1. GeSi2N4 (Cc, monoclinic): revPBE computed Eg 3.5 eV